First-principles data

HSE run on baddeleyite (zirconium oxide), Si_Zr-Cl_O pair, charge 0, spin 1/2, on the O site with 3 Zr at a mean 2.09 Å, about C1 symmetry, nucleus: Zr with 7 O at 2.07 to 2.27 Å, 3.18 Å from the atom with the most spin (remark: not checked against measurements; this charge is never the stable one) finished: ⁹¹Zr nuclear quadrupole coupling constant (NQCC) = -14.0 MHz, asymmetry parameter of the electric-field-gradient (EFG) tensor = 0.57